DFT results

Formula, Case, Functional, Remark, Isotropic ¹¹⁵In HFCC [MHz], Smallest-magnitude eigenvalue of the In-115 hyperfine matrix [MHz], Intermediate-magnitude principal value of the ¹¹⁵In hyperfine tensor [MHz], ¹¹⁵In hyperfine interaction along the principal axis of strongest coupling [MHz]
a-InGaZnO4 (cooling rate 3 K/ps), "In atom (neighbours O at 2.06, 2.14, 2.17, 2.25, 2.27 and 2.37 Å; nearest metal Zn at 2.96 Å; 5.86 Å from the defect) at an O vacancy holding one H (charge 0; as H on metal; the missing O was bonded to 3 Ga; nearest metals Ga at 1.7 Å, Ga at 1.9 Å, Ga at 2.2 Å, Ga at 3.0 Å and Zn at 3.4 Å)", r²SCAN, not checked against measurements; a learned potential made the glass; this method's Ga and In couplings were 30 to 70% too small in two measured radicals; the isotropic part lacks core polarization; this form is never the stable one in HSE06, 49.1, 45.8, 46.2, 55.2